First-principles data

Task: estimate the PET-MAD-S 1.6+D3(BJ) (machine-learned potential) result for C<sub>8</sub>H<sub>6</sub>Br<sub>2</sub>N<sub>2</sub> (space group Pca2<sub>1</sub>) (remark: without LO-TO splitting).
Answer: highest optical phonon frequency at Γ 3387 cm⁻¹

Task: estimate the r2SCAN meta-GGA result for titanium monoselenide (space group P6<sub>3</sub>/mmc) (fixed TiPo cell) (remark: without LO-TO splitting).
Answer: highest optical phonon frequency at Γ 121 cm⁻¹

Task: estimate the PET-OMat-S (machine-learned potential) result for Hf₂TiMoO₈ (space group C2/m, no. 12) (remark: without LO-TO splitting).
Answer: highest optical phonon frequency at Γ 760 cm⁻¹

Task: estimate the r2SCAN+D3(BJ) result for C<sub>28</sub>H<sub>16</sub>S<sub>2</sub> (space group P2<sub>1</sub>/c) (under 6 GPa) (remark: without LO-TO splitting).
Answer: highest optical phonon frequency at Γ 3335 cm⁻¹

Task: estimate the MACE-MPA-0 (machine-learned potential) result for TaPd<sub>6</sub>Ni<sub>2</sub> (space group C2/m) (remark: without LO-TO splitting).
Answer: highest optical phonon frequency at Γ 203 cm⁻¹

Q: What does GFN1-xTB (tight binding) give for Al<sub>4</sub>NP<sub>2</sub>As (space group Pmm2) (remark: without LO-TO splitting)?
A: The highest optical phonon frequency at Γ is 461 cm⁻¹.

Q: What does PET-OMAD-S+D3(BJ) (machine-learned potential) give for ordered AlP<sub>0.25</sub>As<sub>0.75</sub> (space group Amm2) (remark: without LO-TO splitting)?
A: The highest optical phonon frequency at Γ is 412 cm⁻¹.

Q: What does DFT (PBEsol) give for YIn<sub>4</sub> (space group P2<sub>1</sub>/m) (remark: without LO-TO splitting)?
A: The highest optical phonon frequency at Γ is 161 cm⁻¹.

Task: estimate the PET-OMat-S (machine-learned potential) result for Pd6Ge2Si (space group P-62m) (remark: without LO-TO splitting).
Answer: highest optical phonon frequency at Γ 343 cm⁻¹

Task: estimate the DFT (PBEsol) result for MgSc<sub>2</sub>Rh (space group P4/mmm) (remark: without LO-TO splitting).
Answer: highest optical phonon frequency at Γ 241 cm⁻¹

Q: What does EAM (force field) give for Pd<sub>2</sub>Pt<sub>13</sub> (space group P-1) (remark: without LO-TO splitting)?
A: The highest optical phonon frequency at Γ is 186 cm⁻¹.

Q: What does SevenNet-0 (machine-learned potential) give for Zn<sub>2</sub>HfGeO<sub>6</sub> (space group R3) (remark: without LO-TO splitting)?
A: The highest optical phonon frequency at Γ is 764 cm⁻¹.

Task: estimate the MACE-MPA-0 (machine-learned potential) result for Ba2TlPCl2 (space group P-6m2) (-1.5% uniaxial strain along [1-100]) (remark: without LO-TO splitting).
Answer: highest optical phonon frequency at Γ 237 cm⁻¹

Task: estimate the DFT (PBEsol) result for ScInGa<sub>2</sub>Se<sub>6</sub> (space group Imm2) (remark: without LO-TO splitting).
Answer: highest optical phonon frequency at Γ 307 cm⁻¹

Task: estimate the MACE-MPA-0 (machine-learned potential) result for TiTaNb (space group P3m1) (remark: without LO-TO splitting).
Answer: highest optical phonon frequency at Γ 163 cm⁻¹

Q: What does SevenNet-0 (machine-learned potential) give for ZrPt2Cu (space group I4/mmm) (remark: without LO-TO splitting)?
A: The highest optical phonon frequency at Γ is 170 cm⁻¹.

Task: estimate the SevenNet-l3i5 (machine-learned potential) result for ScLiAlSn (space group Pmmm) (remark: doubtful: it relaxed to a cell whose proportions differ from the given one's by over 8%; without LO-TO splitting).
Answer: highest optical phonon frequency at Γ 335 cm⁻¹

Task: estimate the MACE-MPA-0 (machine-learned potential) result for Ga<sub>3</sub>Al<sub>2</sub>N<sub>2</sub>Sb<sub>3</sub> (space group I-4m2) (remark: doubtful: it relaxed to a cell whose proportions differ from the given one's by over 8%; without LO-TO splitting).
Answer: highest optical phonon frequency at Γ 498 cm⁻¹

Q: What does HSE06 hybrid DFT give for TiV4Cr (space group F-43m) (remark: without LO-TO splitting)?
A: The highest optical phonon frequency at Γ is 384 cm⁻¹.

Q: What does CHGNet 0.3.0 (machine-learned potential) give for CuPt-ordered Ga2PAs (space group R3m) (at 1.5 GPa) (remark: without LO-TO splitting)?
A: The highest optical phonon frequency at Γ is 265 cm⁻¹.

Q: What does PET-OMat-S (machine-learned potential) give for SrPtBr6 (space group R-3) (remark: without LO-TO splitting)?
A: The highest optical phonon frequency at Γ is 211 cm⁻¹.

Task: estimate the SevenNet-0 (machine-learned potential) result for HfPdNiAl (space group P6<sub>3</sub>mc) (remark: without LO-TO splitting).
Answer: highest optical phonon frequency at Γ 299 cm⁻¹

Task: estimate the rVV10 result for perfluoropentacene (space group C2/m) (remark: without LO-TO splitting).
Answer: highest optical phonon frequency at Γ 2230 cm⁻¹

Q: What does DFT (PBEsol) give for SrZn2Te3 (space group P-3m1) (remark: without LO-TO splitting)?
A: The highest optical phonon frequency at Γ is 152 cm⁻¹.

Q: What does PET-OMat-S (machine-learned potential) give for RbCoCrF6 (space group P312) (remark: without LO-TO splitting)?
A: The highest optical phonon frequency at Γ is 506 cm⁻¹.

Q: What does rVV10 give for C<sub>7</sub>H<sub>3</sub>F<sub>2</sub>N (space group P2<sub>1</sub>/m) (under 1 GPa) (remark: without LO-TO splitting)?
A: The highest optical phonon frequency at Γ is 3171 cm⁻¹.

Q: What does PET-OMat-S (machine-learned potential) give for Ti<sub>2</sub>Pb<sub>3</sub> (space group Fdd2) (remark: without LO-TO splitting)?
A: The highest optical phonon frequency at Γ is 210 cm⁻¹.

Task: estimate the SevenNet-0 (machine-learned potential) result for CaRuNi<sub>3</sub>O<sub>8</sub> (space group R-3m) (remark: without LO-TO splitting).
Answer: highest optical phonon frequency at Γ 528 cm⁻¹

Task: estimate the MACE-MPA-0 (machine-learned potential) result for PbTiTeO6 (space group P-6c2) (remark: without LO-TO splitting).
Answer: highest optical phonon frequency at Γ 683 cm⁻¹

Q: What does DFT-LDA give for Rb<sub>2</sub>LiNF<sub>6</sub> (space group Fm-3m) (remark: without LO-TO splitting)?
A: The highest optical phonon frequency at Γ is 502 cm⁻¹.

Task: estimate the DFT (PBEsol) result for ScAl6GaP8 (space group P3m1) (remark: without LO-TO splitting).
Answer: highest optical phonon frequency at Γ 467 cm⁻¹

Task: estimate the SevenNet-0 (machine-learned potential) result for BaPdCuGa (space group R3m) (remark: without LO-TO splitting).
Answer: highest optical phonon frequency at Γ 184 cm⁻¹